IrTe6I3 (space group R-3c), at 300 K; r2SCAN+rVV10; lattice thermal conductivity (a): 0.50 W/(m K); lattice thermal conductivity (b): 0.50 W/(m K); lattice thermal conductivity (c): 2.0 W/(m K)
stannite-type CZTSe, 300 K; r2SCAN; lattice thermal conductivity (a): 7.5 W/(m K); lattice thermal conductivity (b): 7.5 W/(m K); lattice thermal conductivity (c): 6.8 W/(m K) [experiment: thermal conductivity 3.2 W/(m K) (stannite, 298 K)]
inverse spinel nickel gallate (space group P4$_1$22), 600 K; r2SCAN+U; lattice thermal conductivity: 16 W/(m K); isotopically pure lattice thermal conductivity: 16 W/(m K); lattice thermal conductivity in 100 nm grains: 7.7 W/(m K); lattice thermal diffusivity: 4.1 mm²/s; isochoric heat capacity: 3.79 MJ/(m³ K); heat capacity weighted anharmonic linewidth percent of frequency: 2.3
La$_3$Al$_5$O$_{12}$ garnet, 300 K; r2SCAN; lattice thermal conductivity: 8.0 W/(m K); isotopically pure lattice thermal conductivity: 8.1 W/(m K); lattice thermal conductivity in 100 nm grains: 3.7 W/(m K); lattice thermal diffusivity: 3.2 mm²/s; isochoric heat capacity: 2.52 MJ/(m³ K); heat capacity weighted anharmonic linewidth percent of frequency: 1.4